Calculated properties

According to MACE-MPA-0 (machine-learned potential), YNi3Mn2 in P6/mmm has a formation energy per atom of -0.23 eV/atom. According to HSE06+D3(BJ), monoclinic BiSeI in C2/m has a formation energy per atom of -0.62 eV/atom. Experiment gives BiSeI (Pnma) a formation enthalpy of -27.2 kcal/mol (vapour pressure measurement). At the DFT-PBEsol level, monoclinic Mn$_6$Bi$_3$SeS$_2$ in C2/m shows a formation energy per atom of -0.01 eV/atom. At the LAK level, trigonal ScAl$_5$N$_6$ in P3m1 (remark: doubtful: it includes the strain energy of another functional's geometry) shows a formation energy per atom of -1.58 eV/atom. According to DFT-r2SCAN, tetragonal Hf$_2$TiN$_3$ in I4/mmm has a formation energy per atom of -1.90 eV/atom. At the DFT-PBEsol level, monoclinic InB$_3$P$_2$As$_2$ in Cm shows a formation energy per atom of 0.02 eV/atom. According to rVV10, monoclinic Sn$_2$TeSe$_2$S$_4$ in C2 has a formation energy per atom of -0.29 eV/atom. According to WC, tetragonal Cs$_2$ScCl$_5$ in P4/mmm has a formation energy per atom of -2.34 eV/atom. According to SevenNet-0 (machine-learned potential), tetragonal Zr$_4$Cu$_3$In in P4/mmm has a formation energy per atom of -0.12 eV/atom. According to optB86b-vdW, rhombohedral BaMgPdCd in R3m has a formation energy per atom of -0.43 eV/atom. According to PET-MAD-S 1.6 (machine-learned potential), cubic BaTiF$_6$ in Fm$\bar{3}$m has a formation energy per atom of -3.92 eV/atom. According to DFT-r2SCAN, tetragonal LaAg$_4$Al$_2$ in I4/mmm has a formation energy per atom of -0.27 eV/atom. According to SevenNet-0 (machine-learned potential), orthorhombic CoAsTe in Pmn2$_1$ has a formation energy per atom of -0.29 eV/atom. At the DFT-r2SCAN level, hexagonal CrAl$_2$ in P6/mmm shows a formation energy per atom of 0.11 eV/atom. At the optPBE-vdW level, tetragonal CaAu$_2$Si$_2$ in I4/mmm shows a formation energy per atom of -0.45 eV/atom. According to DFT-HSE06, rhombohedral Pt$_6$Te$_3$Se in R3 has a formation energy per atom of -0.34 eV/atom. According to AM05, Zr2TaN3 in Immm (remark: doubtful: it includes the strain energy of another functional's geometry) has a formation energy per atom of -1.57 eV/atom. At the DFT-HSE06 level, monoclinic SrZnSb in C2/m shows a formation energy per atom of -0.75 eV/atom. According to DFT-HSE06, trigonal Ga$_3$Al$_3$P$_2$As$_4$ in P3m1 (remark: doubtful: it includes the strain energy of another functional's geometry) has a formation energy per atom of -0.56 eV/atom. According to DFT-r2SCAN, TiMo2Pt in P42/mmc has a formation energy per atom of -0.34 eV/atom. According to SCAN, monoclinic Au$_2$Al$_2$S$_3$Se in C2 (remark: doubtful: it includes the strain energy of another functional's geometry) has a formation energy per atom of -0.72 eV/atom. According to revTPSS, TiAlC2 in P4/mmm has a formation energy per atom of -0.21 eV/atom. According to SevenNet-l3i5 (machine-learned potential), orthorhombic Ga$_4$PAsSb$_2$ in Pmm2 has a formation energy per atom of -0.23 eV/atom. According to DFT-HSE06, tetragonal BaZnCd$_3$ in I4mm has a formation energy per atom of -0.25 eV/atom.